DFT results

Compound  Symmetry  Case  Method  Remark  Result
Si(OEt)4 adsorbed on amorphous SiO2 with 4.1 OH per nm²  -  coverage 0.69 per nm², intact  r2SCAN+rVV10  this method missed its lab check; one small patch, and a learned potential made the glass; the surface is metastable, as it has a lower form  adsorption energy (negative if bound) -1.52 eV
gas-phase ion-pair formation e⁻ + InMe2(NHtBu) → InMe2⁻ + NHtBu⁺ (rearranged) + e⁻  -  -  r2SCAN-D4//ωB97X-D3(BJ)  not checked against measurements  thermochemical threshold energy at 0 K 6.63 eV
tungsten (W)  Im-3m  freestanding [110]-oriented nanowire, 0.6 nm in diameter,, 8 atoms per repeat  PBEsol on rescaled r2SCAN geometries  -  largest atomic magnetic moment 0.14 μB; lowest atomic magnetic moment (negative if opposed to the largest) 0.02 μB; net sum of the atomic magnetic moments (per 8-atom cell) 0.64 μB
gaseous Zn(acac)  -  name: (acetylacetonato)zinc  binary-encounter-Bethe (BEB) theory on Hartree-Fock orbitals with an ωB97M-V threshold  not checked against measurements  total electron-impact ionization cross section at 8 eV 0.119 Å²; total electron-impact ionization cross section at 10 eV 0.602 Å²; total electron-impact ionization cross section at 12 eV 1.25 Å²; total electron-impact ionization cross section at 15 eV 2.36 Å²; total electron-impact ionization cross section at 20 eV 5.26 Å²; total electron-impact ionization cross section at 30 eV 10.1 Å²
TiN  Fm-3m  randomly placed Si atoms on Ti sites, 5.8 per 100 lattice sites, or 12% of the Ti sites  r2SCAN on PBEsol geometries  -  rough share of the projected density of states at the Fermi level (on Ti) 88 %; rough share of the projected density of states at the Fermi level (on N) 10 %; rough share of the projected density of states at the Fermi level (on Si) 2 %
clean CoSi2(111) surface terminated by a Si-Co-Si trilayer  -  etch step HCl(g) → Cl (on 1 Si) + H (on 1 Co and 1 Si) (HCl breaking its H-Cl bond), 1.10 nm² cell  r2SCAN+rVV10  not checked against measurements  activation barrier (from the adsorbed state) 0.19 eV; transition-state energy (relative to the separated reactants) -0.02 eV; reverse barrier 1.66 eV
4H-silicon carbide  P63mc  arsenic-on-silicon substitution complexed with a missing silicon atom, 4H polytype, charge -1, spin 1, on the quasi-cubic site of Si and the quasi-cubic site of Si, about C1 symmetry, nucleus: Si with 4 C at 1.83 to 1.90 Å, 1.83 Å from the atom with the most spin, the lower in isotropic coupling's size of 2 such  DD-PBE0 on HSE06 geometries  -  net spin on the atom (in its Voronoi cell) 0.006 electrons
amorphous In-Ga-Zn oxide (In:Ga:Zn = 3:2:1)  -  In atom (neighbours O at 2.12, 2.16, 2.16 and 2.22 Å; H at 1.79 Å; nearest metal In at 3.23 Å; 1.79 Å from the defect) at an O vacancy holding one H (charge -1; as H on metal; the missing O was bonded to 2 In, 1 Ga and 1 Zn; nearest metals Ga at 2.1 Å, In at 2.1 Å, Zn at 2.4 Å, In at 2.5 Å and In at 3.6 Å)  HSE06 ΔSCF on r2SCAN geometries  not checked against measurements; a learned potential made the glass; metals trap two of the electrons, and in HSE06 such forms are almost never as stable as charge +1; includes a lasting rearrangement of the glass; without the cell's charged background, about 0.2 eV higher per unit of positive charge  core-level In 3d binding-energy shift (relative to its element's mean in the defect-free film) -0.29 eV
indium gallium zinc oxide (ZnInGaO4)  R3m  lanthanum-on-gallium substitution, ordered model, neutral, 1e20 defects/cm³, averaged over directions  HSE06 (partly with r2SCAN force constants) + T-matrix and Boltzmann transport  the same calculation in r2SCAN missed its lab check; the real, disordered material conducts heat much less well  lattice thermal conductivity at 300 K (free paths limited by boundaries to 20 nm) 4.92 W/(m K); lattice thermal conductivity at 300 K (free paths limited by boundaries to 100 nm) 7.97 W/(m K); lattice thermal conductivity at 300 K (free paths limited by boundaries to 1000 nm) 13.0 W/(m K)
bare Ru(0001) surface  -  MoCl5 adsorbed on a full inhibitor layer of ethanol (bound by EtOH → C2H5O* + ½ H2; 5.7 per nm²), 1.57 nm² cell  transition-state theory on r2SCAN+rVV10  not checked against measurements; it binds more strongly between the inhibitors; the adsorbed precursor is ionized, so this holds only at about one per cell; with estimated vibrations  Arrhenius activation energy of molecular desorption (400 °C) 1.61 eV; log10 of the prefactor of molecular desorption in s⁻¹ (400 °C) 16.8; log10 of the rate constant of molecular desorption in s⁻¹ (250 °C) 1.3; log10 of the rate constant of molecular desorption in s⁻¹ (400 °C) 4.8; log10 of the rate constant of molecular desorption in s⁻¹ (550 °C) 7.0
gas-phase reaction TiBr4 + SiH4 → TiHBr3 + SiH3Br  -  -  ωB97M(2)//PBE0-D3(BJ)  not checked against measurements  reaction enthalpy at 298 K 108.2 kJ/mol
CH2C(N)CHO adsorbed on Cu(111)  -  -  optB88-vdW//rev-vdW-DF2  the same calculation in rev-vdW-DF2 missed its lab check  formation energy (against CH4(g), NH3(g), H2O(g) and H2(g)) 4.88 eV